Calculated properties

formula & space group & case & method & result \\
\hline
NbRhAl2 (110) surface & P4/mmm, No. 123 & film thickness 4.1 Å & r2SCAN & work function φ 4.29 eV \\
γ′-Pt3Al & - & Pd-for-Al substitution (Pd_Al), 25% Pd substitution & r2SCAN & lattice parameter a 3.902 Å; doped-site bond distance d_avg, averaged over the 12 nearest neighbours 2.781 Å; volume change per atom 0.945 % \\
Sr4Sb3 & I-43d, No. 220 & neutral Sb vacancy (V_Sb), 28 atoms per supercell & PBEsol & DOS within ~0.4 eV of E_F 0.445 states/eV per atom \\
ordered Sn0.6Ge0.4 & Imm2, No. 44 & - & r2SCAN & DOS within ~0.4 eV of E_F 0.077 states/eV per atom \\
BaAuGe & - & film, in (11-20) orientation,, ca. 9 Å thick, in the ordered crystal's own setting, outermost Ba sites occupied by Sr & r2SCAN & work function φ 3.55 eV \\
FeCo3Pd2 & P-3m1 & (10-10) surface, 4.5 Å film & r2SCAN & surface formation energy 1.89 J m-2 \\
YPd2Ga & - & film, in (100) orientation,, thickness ≈ 7 Å & HISS & computed E_gap 0.00 eV \\
RhNi4CuAl6 & Amm2, No. 38 & neutral Ni on the Al site (Ni_Al) (next to 6 Al, 6 Ni and 2 Rh), 24 atoms per supercell & r2SCAN & avg. 1NN radial relaxation around the defect (+ outward, − inward) -0.003 Å; maximum host-atom displacement Δr_max 0.079 Å \\
LiHg11Se6Te6 & P1 & middle pair & PBEsol & computed HOMO-LUMO energy gap ΔE_HL 0.000 eV \\
Ru6GeSi5 & Pmmm, No. 47 & Mn-for-Ru substitution (Mn_Ru) (14-fold site), substituted fraction x = 1/12 & HSE06 & energy of substitution 2.43 eV \\
Zn3SnSi2O9 & C2, No. 5 & - & SevenNet-0+D3(BJ) (machine-learned potential) & maximum zone-centre phonon frequency ω_max of the modelled cell 968.0 cm^-1; ΔH_mix relative to ZnSiO3 (Amm2) and ZnSnO3 (Amm2) -5.646 meV/atom \\
Hf3In4 & P4/mbm, No. 127 & Sc-for-Hf substitution (Sc_Hf) (10-fold site), substituted fraction x = 1/12 & HSE06 & DOS within ~0.4 eV of E_F 0.498 states/eV per atom \\